DFT results

DFT (r2SCAN) predicts that a native carbon interstitial in 4H-SiC (4H polytype, charge 0, Cs symmetry, local vibrational mode: the 2nd highest of 4, an asymmetric Si-C-Si stretch) (remark: the ground state's spin is unsure) has a harmonic isotopic shift Δν relative to ¹²C on ¹³C labeling of the defect's C atom of -30.9 1/cm.
DFT (r2SCAN) gives the complex formed by a substitutional boron impurity and an oxygen interstitial defect in Si-I (charge -1, C1 but nearly Cs symmetry, local vibrational mode: the 2nd highest of 5) a ¹¹B→¹⁰B isotope shift of the harmonic frequency for the defect's B atom of 25.0 1/cm and a Δω_harm (²⁸Si→³⁰Si, one Si at 1.62 Å from defect O) of -3.3 1/cm.
DFT (r2SCAN) predicts that the complex formed by a silicon substitutional on hafnium and a nitrogen interstitial defect in monoclinic HfO2 [P21/c, no. 14] (charge +3, C1 symmetry, local vibrational mode: the highest of 4) (remark: its lab check passed, but had no case like this) has a harmonic wavenumber shift Δν for ¹⁵N-for-¹⁴N substitution at the defect's nitrogen atom of -27.6 1/cm and a Δω_harm (²⁸Si→³⁰Si at defect Si) of -1.2 1/cm.